Relaxed structures from a DFT study of Ni substituting for Al at the coincidence interface of RhAl(110) with O-terminated α-quartz SiO2(0001)

They can include metastable forms and reference structures, such as a clean host or a free molecule. Learned potentials proposed many of the starting structures, and made any amorphous part.

A slab (Al60NiO72Rh61Si30, net moment 2.9 μB), relaxed in r2SCAN with the first 38 atoms held:
224
Lattice="0 8.4245 0 -14.8926 0 0 0 0 36.87" pbc="T T F"
Si -5.125 2.963 15.341
Si -7.641 7.001 15.289
Si -2.621 7.114 15.312
Si -10.2 2.523 15.372
Si -0.187 2.791 15.373
Si -12.622 6.789 15.406
O -1.437 8.027 15.895
O -3.936 3.695 16.121
O -11.61 2.44 16.175
O -14.025 6.661 16.205
O -8.972 6.839 16.205
O -6.437 7.47 16.239
O -1.427 2.673 16.416
O -6.325 2.757 16.416
O -9.073 2.814 16.507
O -14.063 3.468 16.507
O -3.625 6.866 16.564
O -11.574 7.216 16.624
Al -0.347 7.653 17.193
Al -12.498 3.417 17.413
Al -9.851 7.687 17.483
Al -3.614 3.521 17.828
Al -6.742 3.625 17.899
Al -0.682 3.595 17.859
Al -6.664 7.776 17.946
Al -9.608 3.59 18.023
Al -3.731 7.873 18.018
Rh -2.101 1.332 18.122
Al -12.581 7.77 18.12
Rh -14.122 1.272 18.214
Rh -8.294 1.284 18.189
Rh -11.154 1.368 18.217
Rh -5.258 1.433 18.183
Rh -11.219 5.459 18.215
Rh -14.065 5.607 18.196
Rh -8.239 5.644 18.19
Rh -5.18 5.597 18.221
Rh -2.212 5.625 18.195
O -2.748 1.041 6.5
O -8.439 1.5 6.645
O -6.137 5.407 6.627
O -11.155 5.581 6.606
O -4.102 1.053 6.681
O -13.624 1.513 6.816
O -1.945 4.701 6.779
O -10.155 6.41 7.566
O -5.234 6.353 7.573
O -12.614 2.353 7.749
O -7.538 2.225 7.77
Si -8.527 0.998 8.18
Si -3.429 1.279 8.244
Si -6.11 5.149 8.223
Si -11.076 5.219 8.179
Si -2.045 4.264 8.332
Si -13.467 1.124 8.382
O -2.78 2.786 8.408
O -10.401 3.881 8.715
O -7.963 8.017 8.658
O -12.765 8.185 8.82
O -2.747 8.321 8.808
O -5.371 3.91 8.884
O -9.789 1.352 9.118
O -0.624 3.973 9.095
O -2.641 5.585 9.11
O -4.756 1.388 9.218
O -7.347 5.527 9.181
O -12.265 5.624 9.189
O -14.658 1.445 9.415
Si -10.301 2.715 9.815
Si -7.879 6.906 9.821
Si -2.874 7.041 9.808
Si -12.751 6.986 9.906
Si -5.294 2.707 9.956
Si -0.334 2.789 10.14
O -11.739 2.402 10.496
O -9.327 6.582 10.475
O -14.214 6.783 10.521
O -4.344 6.966 10.496
O -6.757 2.419 10.594
O -1.681 2.393 10.93
O -9.271 3.176 10.968
O -1.808 7.322 11.014
O -6.887 7.451 10.974
O -4.26 3.161 11.122
O -11.75 7.338 11.129
O -14.118 3.273 11.21
Si -5.421 7.315 11.644
Si -12.656 2.884 11.743
Si -7.829 2.985 11.664
Si -10.259 7.104 11.69
Si -0.36 7.159 11.691
Si -2.863 2.931 11.886
O -9.689 0.086 12.223
O -7.355 4.411 12.238
O -5.077 0.289 12.391
O -12.022 4.199 12.416
O -14.749 0.049 12.515
O -2.446 4.347 12.542
O -12.723 1.697 12.84
O -0.383 5.97 12.783
O -5.463 6.131 12.751
O -7.978 1.951 12.9
O -10.267 6.045 12.926
O -3.006 1.811 13.031
Si -8.834 0.704 13.44
Si -6.4 4.995 13.406
Si -13.698 0.651 13.589
Si -4.081 0.746 13.585
Si -11.129 4.848 13.581
Si -1.36 4.96 13.558
O -5.506 3.806 14.016
O -0.426 3.775 14.144
O -3.325 7.839 14.069
O -7.843 8.046 14.074
O -10.203 3.737 14.289
O -12.767 7.931 14.273
O -9.878 1.15 14.602
O -7.311 5.573 14.606
O -12.121 5.423 14.739
O -14.468 1.421 14.796
O -4.812 1.446 14.836
O -2.077 5.683 14.8
Al -0.719 1.443 20.142
Al -6.705 1.46 20.131
Al -3.685 1.471 20.081
Rh -2.199 3.542 20.12
Rh -14.127 3.569 20.134
Al -6.682 5.682 20.123
Al -0.729 5.674 20.114
Al -9.66 1.45 20.167
Al -12.64 1.463 20.166
Rh -11.142 3.546 20.185
Rh -8.148 3.575 20.156
Rh -5.184 3.57 20.158
Al -12.634 5.651 20.19
Al -9.665 5.677 20.16
Al -3.69 5.668 20.15
Rh -14.137 7.744 20.19
Rh -11.119 7.767 20.183
Rh -8.161 7.779 20.182
Rh -5.184 7.797 20.16
Rh -2.22 7.801 20.171
Al -12.642 3.564 22.228
Al -9.66 3.57 22.224
Al -6.658 3.573 22.227
Al -3.693 3.567 22.214
Al -0.713 3.568 22.202
Rh -2.207 5.666 22.25
Al -12.638 7.776 22.22
Al -9.638 7.779 22.242
Al -6.681 7.787 22.219
Al -3.686 7.791 22.216
Al -0.729 7.777 22.232
Rh -14.126 1.459 22.254
Rh -11.143 1.461 22.279
Rh -8.164 1.481 22.267
Rh -5.179 1.467 22.253
Rh -2.21 1.482 22.264
Rh -14.133 5.673 22.271
Rh -11.141 5.677 22.274
Rh -8.157 5.672 22.269
Rh -5.185 5.689 22.259
Al -6.67 1.474 24.343
Rh -14.129 3.576 24.338
Rh -11.142 3.581 24.347
Rh -8.163 3.578 24.346
Rh -5.182 3.579 24.345
Rh -14.125 7.788 24.334
Rh -11.138 7.784 24.342
Rh -8.161 7.793 24.345
Rh -5.189 7.792 24.341
Rh -2.212 7.782 24.336
Al -12.633 1.469 24.351
Al -9.657 1.473 24.362
Al -3.684 1.474 24.368
Al -0.726 1.469 24.355
Rh -2.206 3.588 24.353
Al -12.641 5.681 24.355
Al -9.647 5.68 24.357
Al -6.673 5.682 24.358
Al -3.694 5.681 24.353
Al -0.721 5.682 24.369
Rh -14.107 1.456 26.386
Rh -11.142 1.471 26.417
Rh -8.164 1.47 26.408
Rh -5.197 1.475 26.412
Rh -2.189 1.453 26.432
Rh -14.111 5.7 26.406
Rh -11.136 5.682 26.414
Rh -8.168 5.685 26.417
Rh -5.189 5.681 26.414
Rh -2.217 5.703 26.429
Al -12.638 3.58 26.465
Al -9.655 3.575 26.479
Al -6.684 3.582 26.477
Al -3.685 3.578 26.498
Al -0.727 3.559 26.513
Al -12.615 7.789 26.451
Al -9.656 7.791 26.477
Al -6.68 7.785 26.477
Al -3.712 7.794 26.471
Al -0.728 7.808 26.515
Al -3.762 1.483 28.544
Rh -11.148 3.558 28.467
Rh -8.179 3.574 28.472
Rh -5.221 3.59 28.475
Rh -2.235 3.622 28.51
Rh -14.092 3.696 28.453
Rh -14.094 7.67 28.494
Rh -11.148 7.8 28.467
Rh -8.176 7.789 28.47
Rh -5.21 7.771 28.468
Rh -2.259 7.752 28.543
Al -12.738 1.475 28.625
Al -9.659 1.472 28.615
Al -6.7 1.47 28.614
Al -12.573 5.676 28.645
Al -9.666 5.678 28.628
Al -6.695 5.68 28.629
Al -0.757 5.665 28.615
Al -3.716 5.669 28.657
Rh -0.535 1.516 28.78
Ni -2.288 1.519 30.333
Al -0.685 8.157 30.388

A slab (Al60NiO72Rh61Si30, net moment 3 μB), relaxed in r2SCAN with the first 38 atoms held:
224
Lattice="0 8.4245 0 -14.8926 0 0 0 0 36.87" pbc="T T F"
Si -5.125 2.963 15.341
Si -7.641 7.001 15.289
Si -2.621 7.114 15.312
Si -10.2 2.523 15.372
Si -0.187 2.791 15.373
Si -12.622 6.789 15.406
O -1.437 8.027 15.895
O -3.936 3.695 16.121
O -11.61 2.44 16.175
O -14.025 6.661 16.205
O -8.972 6.839 16.205
O -6.437 7.47 16.239
O -1.427 2.673 16.416
O -6.325 2.757 16.416
O -9.073 2.814 16.507
O -14.063 3.468 16.507
O -3.625 6.866 16.564
O -11.574 7.216 16.624
Al -0.347 7.653 17.193
Al -12.498 3.417 17.413
Al -9.851 7.687 17.483
Al -3.614 3.521 17.828
Al -6.742 3.625 17.899
Al -0.682 3.595 17.859
Al -6.664 7.776 17.946
Al -9.608 3.59 18.023
Al -3.731 7.873 18.018
Rh -2.101 1.332 18.122
Al -12.581 7.77 18.12
Rh -14.122 1.272 18.214
Rh -8.294 1.284 18.189
Rh -11.154 1.368 18.217
Rh -5.258 1.433 18.183
Rh -11.219 5.459 18.215
Rh -14.065 5.607 18.196
Rh -8.239 5.644 18.19
Rh -5.18 5.597 18.221
Rh -2.212 5.625 18.195
O -2.749 1.038 6.5
O -8.44 1.499 6.645
O -6.136 5.408 6.628
O -11.153 5.583 6.607
O -4.102 1.056 6.682
O -13.625 1.512 6.816
O -1.944 4.702 6.778
O -10.154 6.41 7.568
O -5.233 6.353 7.575
O -12.614 2.352 7.748
O -7.538 2.224 7.769
Si -8.527 0.997 8.18
Si -3.429 1.279 8.244
Si -6.109 5.149 8.223
Si -11.075 5.219 8.18
Si -2.045 4.264 8.332
Si -13.467 1.123 8.382
O -2.78 2.787 8.406
O -10.401 3.881 8.715
O -7.963 8.016 8.658
O -12.765 8.184 8.82
O -2.747 8.321 8.807
O -5.372 3.909 8.883
O -9.789 1.351 9.118
O -0.624 3.973 9.095
O -2.641 5.585 9.11
O -4.755 1.387 9.22
O -7.346 5.526 9.182
O -12.264 5.623 9.19
O -14.658 1.446 9.415
Si -10.3 2.715 9.815
Si -7.878 6.906 9.822
Si -2.874 7.041 9.807
Si -12.751 6.986 9.907
Si -5.294 2.706 9.957
Si -0.334 2.789 10.14
O -11.738 2.402 10.496
O -9.327 6.581 10.476
O -14.213 6.782 10.521
O -4.343 6.966 10.496
O -6.757 2.419 10.594
O -1.681 2.394 10.93
O -9.271 3.175 10.968
O -1.808 7.322 11.014
O -6.887 7.451 10.974
O -4.26 3.161 11.122
O -11.749 7.338 11.13
O -14.118 3.273 11.21
Si -5.421 7.315 11.644
Si -12.655 2.884 11.743
Si -7.829 2.985 11.664
Si -10.259 7.104 11.69
Si -0.36 7.159 11.69
Si -2.863 2.932 11.886
O -9.689 0.086 12.223
O -7.355 4.411 12.238
O -5.077 0.289 12.391
O -12.022 4.199 12.415
O -14.748 0.049 12.514
O -2.445 4.347 12.542
O -12.723 1.697 12.84
O -0.383 5.97 12.783
O -5.463 6.132 12.751
O -7.978 1.952 12.901
O -10.267 6.045 12.927
O -3.006 1.811 13.031
Si -8.834 0.705 13.44
Si -6.4 4.995 13.406
Si -13.698 0.651 13.589
Si -4.081 0.746 13.585
Si -11.129 4.848 13.581
Si -1.36 4.96 13.559
O -5.506 3.806 14.016
O -0.426 3.776 14.144
O -3.324 7.839 14.069
O -7.843 8.046 14.074
O -10.203 3.737 14.289
O -12.767 7.931 14.273
O -9.878 1.15 14.602
O -7.311 5.573 14.606
O -12.121 5.423 14.739
O -14.468 1.421 14.796
O -4.811 1.446 14.835
O -2.077 5.683 14.8
Al -0.717 1.443 20.142
Al -6.706 1.459 20.133
Al -3.685 1.47 20.08
Rh -2.199 3.542 20.116
Rh -14.125 3.568 20.133
Al -6.684 5.681 20.123
Al -3.691 5.668 20.148
Al -0.727 5.673 20.113
Al -9.66 1.449 20.171
Al -12.637 1.463 20.167
Rh -11.14 3.546 20.186
Rh -8.149 3.574 20.158
Rh -5.185 3.569 20.157
Al -12.631 5.651 20.19
Al -9.665 5.677 20.161
Rh -14.135 7.744 20.19
Rh -11.118 7.767 20.184
Rh -8.162 7.779 20.184
Rh -5.187 7.797 20.159
Rh -2.219 7.799 20.168
Al -12.637 3.562 22.226
Al -9.66 3.568 22.228
Al -6.66 3.572 22.227
Al -3.695 3.565 22.206
Al -0.712 3.566 22.195
Rh -2.207 5.667 22.243
Al -12.634 7.777 22.22
Al -9.637 7.78 22.247
Al -6.683 7.787 22.222
Al -3.688 7.791 22.21
Al -0.728 7.778 22.228
Rh -14.123 1.458 22.256
Rh -11.144 1.46 22.288
Rh -8.164 1.481 22.274
Rh -5.182 1.466 22.253
Rh -2.21 1.481 22.257
Rh -14.129 5.672 22.27
Rh -11.139 5.677 22.278
Rh -8.158 5.672 22.273
Rh -5.187 5.689 22.256
Rh -14.122 3.574 24.332
Rh -5.184 3.579 24.337
Rh -2.207 3.581 24.332
Al -3.696 5.68 24.343
Rh -14.121 7.789 24.333
Rh -5.189 7.79 24.341
Rh -2.214 7.788 24.327
Al -12.643 1.468 24.372
Al -9.657 1.471 24.373
Al -6.66 1.472 24.362
Al -3.689 1.474 24.366
Al -0.725 1.468 24.354
Rh -11.142 3.578 24.354
Rh -8.165 3.576 24.351
Al -12.634 5.68 24.354
Al -9.646 5.68 24.365
Al -6.674 5.682 24.36
Al -0.721 5.682 24.355
Rh -11.137 7.785 24.351
Rh -8.16 7.794 24.355
Rh -14.135 1.454 26.425
Rh -11.146 1.471 26.432
Rh -8.162 1.469 26.423
Rh -5.179 1.486 26.435
Rh -2.196 1.463 26.433
Rh -14.106 5.699 26.398
Rh -11.138 5.68 26.421
Rh -8.166 5.685 26.427
Rh -5.189 5.669 26.412
Rh -2.217 5.693 26.392
Al -12.639 3.574 26.474
Al -9.656 3.575 26.489
Al -6.69 3.577 26.467
Al -3.689 3.575 26.476
Al -0.705 3.566 26.45
Al -12.615 7.793 26.459
Al -9.655 7.789 26.489
Al -6.667 7.789 26.484
Al -3.717 7.793 26.455
Al -0.72 7.804 26.475
Rh -14.123 3.664 28.44
Rh -11.154 3.556 28.479
Rh -8.166 3.572 28.476
Rh -5.212 3.585 28.495
Rh -2.183 3.685 28.454
Rh -14.105 7.694 28.476
Rh -2.228 7.683 28.473
Rh -11.15 7.798 28.479
Rh -8.16 7.787 28.479
Rh -5.182 7.787 28.466
Al -12.776 1.476 28.641
Al -9.655 1.466 28.618
Al -6.66 1.467 28.628
Al -12.603 5.668 28.638
Al -9.666 5.68 28.623
Al -6.663 5.682 28.631
Al -0.712 5.668 28.591
Al -3.561 1.431 28.666
Al -3.73 5.673 28.672
Rh -0.688 1.507 28.839
Ni -3.66 3.223 30.33
Al -0.733 8.134 30.334

A slab (Al60NiO72Rh61Si30, net moment 0.1 μB), relaxed in r2SCAN with the first 38 atoms held:
224
Lattice="0 8.4245 0 -14.8926 0 0 0 0 36.87" pbc="T T F"
Si -5.125 2.963 15.341
Si -7.641 7.001 15.289
Si -2.621 7.114 15.312
Si -10.2 2.523 15.372
Si -0.187 2.791 15.373
Si -12.622 6.789 15.406
O -1.437 8.027 15.895
O -3.936 3.695 16.121
O -11.61 2.44 16.175
O -14.025 6.661 16.205
O -8.972 6.839 16.205
O -6.437 7.47 16.239
O -1.427 2.673 16.416
O -6.325 2.757 16.416
O -9.073 2.814 16.507
O -14.063 3.468 16.507
O -3.625 6.866 16.564
O -11.574 7.216 16.624
Al -0.347 7.653 17.193
Al -12.498 3.417 17.413
Al -9.851 7.687 17.483
Al -3.614 3.521 17.828
Al -6.742 3.625 17.899
Al -0.682 3.595 17.859
Al -6.664 7.776 17.946
Al -9.608 3.59 18.023
Al -3.731 7.873 18.018
Rh -2.101 1.332 18.122
Al -12.581 7.77 18.12
Rh -14.122 1.272 18.214
Rh -8.294 1.284 18.189
Rh -11.154 1.368 18.217
Rh -5.258 1.433 18.183
Rh -11.219 5.459 18.215
Rh -14.065 5.607 18.196
Rh -8.239 5.644 18.19
Rh -5.18 5.597 18.221
Rh -2.212 5.625 18.195
O -2.748 1.036 6.5
O -8.438 1.499 6.645
O -6.121 5.421 6.635
O -11.153 5.582 6.606
O -4.101 1.056 6.682
O -13.622 1.513 6.815
O -1.946 4.703 6.779
O -10.154 6.41 7.566
O -5.223 6.36 7.593
O -12.613 2.353 7.749
O -7.537 2.225 7.769
Si -8.526 0.998 8.18
Si -3.43 1.28 8.244
Si -11.075 5.219 8.18
Si -6.104 5.154 8.229
Si -2.046 4.265 8.332
Si -13.467 1.124 8.382
O -2.781 2.788 8.407
O -10.401 3.882 8.716
O -7.963 8.016 8.658
O -12.765 8.185 8.821
O -2.746 8.323 8.808
O -5.371 3.909 8.885
O -9.788 1.352 9.118
O -0.625 3.974 9.096
O -2.642 5.586 9.11
O -4.756 1.386 9.219
O -7.345 5.527 9.183
O -12.264 5.625 9.189
O -14.658 1.447 9.414
Si -10.3 2.715 9.815
Si -7.878 6.906 9.822
Si -2.875 7.042 9.807
Si -12.751 6.987 9.907
Si -5.294 2.705 9.957
Si -0.334 2.79 10.139
O -11.738 2.402 10.496
O -9.327 6.582 10.476
O -14.214 6.783 10.521
O -4.344 6.967 10.496
O -6.758 2.418 10.594
O -1.68 2.394 10.93
O -9.271 3.176 10.969
O -1.809 7.322 11.014
O -6.888 7.452 10.975
O -4.261 3.159 11.123
O -11.75 7.338 11.13
O -14.117 3.274 11.21
Si -5.421 7.316 11.645
Si -12.656 2.884 11.742
Si -7.829 2.985 11.665
Si -10.259 7.104 11.69
Si -0.361 7.159 11.69
Si -2.862 2.931 11.886
O -9.689 0.086 12.223
O -7.354 4.411 12.237
O -5.077 0.29 12.392
O -12.022 4.199 12.416
O -14.749 0.049 12.515
O -2.446 4.347 12.542
O -12.724 1.697 12.839
O -0.383 5.97 12.782
O -5.463 6.132 12.752
O -7.978 1.952 12.901
O -10.267 6.045 12.926
O -3.005 1.81 13.031
Si -8.834 0.705 13.44
Si -6.4 4.995 13.406
Si -13.699 0.651 13.589
Si -4.081 0.746 13.585
Si -11.129 4.848 13.581
Si -1.36 4.96 13.558
O -5.506 3.807 14.017
O -0.426 3.775 14.144
O -3.325 7.839 14.069
O -7.843 8.046 14.074
O -10.203 3.737 14.289
O -12.768 7.931 14.273
O -9.879 1.15 14.602
O -7.311 5.573 14.606
O -12.121 5.423 14.739
O -14.468 1.421 14.796
O -4.811 1.446 14.836
O -2.077 5.683 14.8
Al -0.716 1.443 20.141
Al -6.708 1.459 20.131
Al -3.685 1.471 20.079
Rh -2.198 3.543 20.115
Rh -14.124 3.569 20.134
Al -6.685 5.681 20.123
Al -3.691 5.668 20.148
Al -0.726 5.674 20.113
Al -9.66 1.449 20.171
Al -12.637 1.463 20.167
Rh -11.141 3.546 20.186
Rh -8.149 3.574 20.158
Rh -5.185 3.57 20.155
Al -12.632 5.651 20.192
Al -9.664 5.677 20.163
Rh -14.134 7.743 20.191
Rh -11.118 7.767 20.185
Rh -8.163 7.779 20.185
Rh -5.187 7.796 20.158
Rh -2.218 7.8 20.167
Rh -5.182 1.466 22.247
Al -12.635 3.562 22.227
Al -9.661 3.568 22.228
Al -6.661 3.572 22.225
Al -3.694 3.567 22.204
Al -0.71 3.567 22.195
Rh -2.205 5.669 22.243
Al -12.633 7.776 22.223
Al -9.637 7.779 22.249
Al -6.685 7.787 22.221
Al -3.687 7.792 22.209
Al -0.726 7.778 22.229
Rh -14.121 1.458 22.255
Rh -11.143 1.46 22.289
Rh -8.166 1.481 22.273
Rh -2.209 1.481 22.253
Rh -14.13 5.672 22.274
Rh -11.139 5.677 22.281
Rh -8.157 5.671 22.276
Rh -5.187 5.69 22.254
Al -0.722 1.469 24.347
Rh -14.119 3.572 24.332
Rh -5.186 3.578 24.328
Rh -2.204 3.581 24.326
Al -3.694 5.68 24.338
Rh -14.121 7.79 24.336
Rh -5.189 7.793 24.334
Rh -2.212 7.792 24.325
Al -12.638 1.467 24.374
Al -9.66 1.47 24.376
Al -6.663 1.471 24.355
Al -3.691 1.476 24.359
Rh -11.142 3.578 24.357
Rh -8.167 3.574 24.35
Al -12.637 5.68 24.36
Al -9.642 5.679 24.37
Al -6.67 5.683 24.367
Al -0.726 5.683 24.366
Rh -11.137 7.783 24.354
Rh -8.16 7.794 24.356
Rh -14.133 1.454 26.424
Rh -11.146 1.469 26.439
Rh -8.162 1.465 26.424
Rh -5.188 1.49 26.415
Rh -2.19 1.476 26.417
Al -0.697 3.571 26.449
Rh -14.11 5.698 26.405
Rh -11.137 5.677 26.425
Rh -8.161 5.683 26.433
Rh -5.179 5.664 26.411
Rh -2.224 5.686 26.403
Al -3.72 7.781 26.441
Al -12.641 3.574 26.482
Al -9.653 3.572 26.494
Al -6.695 3.579 26.458
Al -3.693 3.593 26.468
Al -12.615 7.791 26.463
Al -9.653 7.787 26.493
Al -6.662 7.787 26.487
Al -0.723 7.806 26.483
Rh -2.251 7.722 28.45
Rh -11.153 3.548 28.484
Rh -5.202 3.496 28.486
Rh -8.156 3.578 28.483
Rh -2.205 3.622 28.46
Rh -14.126 3.679 28.454
Rh -14.101 7.667 28.487
Rh -11.148 7.794 28.483
Rh -8.157 7.766 28.483
Rh -5.162 7.855 28.451
Al -6.684 1.449 28.634
Al -12.789 1.469 28.638
Al -9.642 1.461 28.621
Al -3.571 1.457 28.601
Al -12.594 5.663 28.643
Al -9.663 5.671 28.625
Al -6.556 5.683 28.614
Ni -3.767 5.708 28.632
Al -0.792 5.669 28.588
Rh -0.686 1.492 28.796
Al -3.695 4.046 30.26
Al -0.762 8.127 30.314

A slab (Al60NiO72Rh61Si30, net moment 3.4 μB), relaxed in r2SCAN with the first 38 atoms held:
224
Lattice="0 8.4245 0 -14.8926 0 0 0 0 36.87" pbc="T T F"
Si -5.125 2.963 15.341
Si -7.641 7.001 15.289
Si -2.621 7.114 15.312
Si -10.2 2.523 15.372
Si -0.187 2.791 15.373
Si -12.622 6.789 15.406
O -1.437 8.027 15.895
O -3.936 3.695 16.121
O -11.61 2.44 16.175
O -14.025 6.661 16.205
O -8.972 6.839 16.205
O -6.437 7.47 16.239
O -1.427 2.673 16.416
O -6.325 2.757 16.416
O -9.073 2.814 16.507
O -14.063 3.468 16.507
O -3.625 6.866 16.564
O -11.574 7.216 16.624
Al -0.347 7.653 17.193
Al -12.498 3.417 17.413
Al -9.851 7.687 17.483
Al -3.614 3.521 17.828
Al -6.742 3.625 17.899
Al -0.682 3.595 17.859
Al -6.664 7.776 17.946
Al -9.608 3.59 18.023
Al -3.731 7.873 18.018
Rh -2.101 1.332 18.122
Al -12.581 7.77 18.12
Rh -14.122 1.272 18.214
Rh -8.294 1.284 18.189
Rh -11.154 1.368 18.217
Rh -5.258 1.433 18.183
Rh -11.219 5.459 18.215
Rh -14.065 5.607 18.196
Rh -8.239 5.644 18.19
Rh -5.18 5.597 18.221
Rh -2.212 5.625 18.195
O -2.749 1.037 6.5
O -8.439 1.5 6.646
O -6.136 5.407 6.628
O -11.154 5.581 6.606
O -4.103 1.056 6.682
O -13.624 1.513 6.816
O -1.944 4.701 6.779
O -10.154 6.409 7.567
O -5.233 6.353 7.575
O -12.614 2.352 7.749
O -7.538 2.225 7.771
Si -8.526 0.997 8.181
Si -3.429 1.279 8.245
Si -6.109 5.149 8.224
Si -11.075 5.218 8.18
Si -2.044 4.264 8.332
Si -13.467 1.123 8.382
O -2.779 2.787 8.407
O -10.401 3.88 8.715
O -7.962 8.016 8.658
O -12.765 8.184 8.82
O -2.747 8.321 8.808
O -5.371 3.909 8.884
O -9.788 1.351 9.119
O -0.624 3.973 9.096
O -2.641 5.585 9.11
O -4.755 1.387 9.22
O -7.346 5.526 9.182
O -12.265 5.623 9.19
O -14.658 1.445 9.415
Si -10.3 2.714 9.815
Si -7.878 6.906 9.822
Si -2.874 7.041 9.807
Si -12.75 6.986 9.907
Si -5.293 2.706 9.957
Si -0.333 2.789 10.14
O -11.738 2.402 10.497
O -9.326 6.581 10.476
O -14.213 6.782 10.521
O -4.343 6.965 10.496
O -6.757 2.419 10.594
O -1.681 2.393 10.93
O -9.271 3.176 10.969
O -1.808 7.322 11.014
O -6.887 7.451 10.974
O -4.26 3.161 11.122
O -11.749 7.338 11.129
O -14.117 3.273 11.211
Si -5.421 7.315 11.645
Si -12.655 2.884 11.743
Si -7.829 2.985 11.664
Si -10.259 7.104 11.69
Si -0.36 7.159 11.691
Si -2.863 2.931 11.886
O -9.689 0.086 12.223
O -7.354 4.411 12.238
O -5.077 0.289 12.391
O -12.022 4.199 12.416
O -14.748 0.05 12.514
O -2.445 4.348 12.542
O -12.723 1.697 12.841
O -0.383 5.971 12.783
O -5.463 6.132 12.752
O -7.978 1.952 12.901
O -10.267 6.045 12.926
O -3.005 1.811 13.031
Si -8.834 0.705 13.44
Si -6.4 4.995 13.406
Si -13.698 0.651 13.589
Si -4.081 0.746 13.585
Si -11.129 4.848 13.581
Si -1.36 4.96 13.559
O -5.506 3.806 14.016
O -0.426 3.776 14.144
O -3.324 7.839 14.069
O -7.843 8.046 14.074
O -10.203 3.737 14.289
O -12.767 7.931 14.273
O -9.878 1.15 14.602
O -7.311 5.573 14.606
O -12.12 5.423 14.739
O -14.468 1.421 14.796
O -4.811 1.446 14.836
O -2.077 5.683 14.8
Al -0.719 1.442 20.143
Al -6.705 1.459 20.134
Al -3.685 1.47 20.082
Rh -2.2 3.541 20.114
Rh -14.126 3.568 20.132
Al -6.682 5.682 20.125
Al -3.691 5.668 20.15
Al -0.729 5.673 20.115
Al -9.659 1.449 20.171
Al -12.637 1.462 20.167
Rh -11.141 3.545 20.183
Rh -8.148 3.574 20.156
Rh -5.184 3.57 20.154
Al -12.632 5.651 20.19
Al -9.664 5.677 20.161
Rh -14.136 7.743 20.19
Rh -11.117 7.767 20.183
Rh -8.159 7.779 20.185
Rh -5.185 7.797 20.16
Rh -2.221 7.8 20.17
Al -12.636 3.562 22.224
Al -9.661 3.568 22.225
Al -6.658 3.572 22.226
Al -3.695 3.567 22.212
Al -0.715 3.566 22.195
Rh -2.208 5.664 22.242
Al -12.635 7.776 22.218
Al -9.636 7.78 22.244
Al -6.68 7.787 22.226
Al -3.688 7.791 22.218
Al -0.73 7.778 22.231
Rh -14.123 1.459 22.254
Rh -11.144 1.46 22.285
Rh -8.164 1.483 22.271
Rh -5.179 1.47 22.251
Rh -2.213 1.483 22.257
Rh -14.13 5.671 22.268
Rh -11.139 5.676 22.276
Rh -8.158 5.671 22.27
Rh -5.184 5.687 22.255
Al -0.721 1.468 24.346
Rh -14.121 3.575 24.33
Rh -8.166 3.576 24.345
Rh -5.182 3.579 24.335
Rh -2.21 3.584 24.329
Rh -14.114 7.787 24.332
Rh -11.137 7.785 24.346
Rh -8.167 7.795 24.349
Rh -5.198 7.791 24.336
Rh -2.201 7.785 24.322
Al -3.692 1.448 24.394
Al -12.641 1.468 24.369
Al -9.658 1.472 24.37
Al -6.661 1.472 24.358
Rh -11.142 3.578 24.352
Al -12.634 5.679 24.352
Al -9.646 5.679 24.362
Al -6.676 5.683 24.355
Al -3.697 5.705 24.372
Al -0.722 5.682 24.355
Rh -14.127 1.456 26.419
Rh -11.146 1.472 26.43
Rh -8.169 1.472 26.419
Rh -5.199 1.504 26.444
Rh -2.171 1.488 26.423
Rh -14.103 5.694 26.398
Rh -11.138 5.679 26.418
Rh -8.17 5.684 26.422
Rh -5.207 5.655 26.421
Rh -2.204 5.672 26.412
Ni -3.712 7.796 26.446
Al -12.642 3.574 26.475
Al -9.653 3.575 26.488
Al -6.694 3.579 26.469
Al -3.695 3.575 26.477
Al -0.702 3.565 26.46
Al -12.614 7.793 26.451
Al -9.654 7.789 26.481
Al -6.649 7.792 26.471
Al -0.744 7.805 26.467
Al -3.584 1.381 28.512
Rh -11.152 3.555 28.476
Rh -8.165 3.575 28.487
Rh -14.125 3.664 28.455
Rh -2.214 3.656 28.523
Al -3.74 5.748 28.519
Rh -14.096 7.687 28.466
Rh -2.209 7.693 28.475
Rh -11.149 7.797 28.471
Rh -8.165 7.788 28.47
Rh -5.213 7.8 28.465
Al -12.77 1.472 28.633
Al -9.655 1.466 28.62
Al -6.692 1.462 28.642
Rh -5.202 3.563 28.557
Al -12.597 5.665 28.638
Al -9.665 5.68 28.624
Al -6.682 5.69 28.644
Al -0.708 5.668 28.596
Rh -0.672 1.494 28.825
Al -0.709 8.127 30.33
Al -3.679 3.567 30.36
